When an In atom (neighbours O at 2.10, 2.12, 2.16, 2.16, 2.18 and 2.59 Å; nearest metal Zn at 2.90 Å; 2.96 Å from the defect) at interstitial H (charge +1; as a hydroxyl; nearest metals Ga at 2.4 Å, Zn at 2.4 Å, Zn at 2.7 Å, In at 3.0 Å and In at 3.2 Å) in amorphous phase of In-Ga-Zn-O with 3:1:1 cation stoichiometry is calculated with HSE06 on r²SCAN geometries (remark: such values missed their lab check, which had only other elements; a learned potential made the glass), the C_Q (e²qQ/h) of ¹¹⁵In is 155 MHz and the ηQ is 0.43.